Calculated properties

B1 AgF; r²SCAN; calculated density 7.07 g/cm³; E<sub>coh</sub> 3.01 eV per atom; density of states at the Fermi level 0.06 per eV per atom; vs measured: density 7.076 g/cm³ (293 K), cohesive energy 135.5 kcal/mol (NaCl type)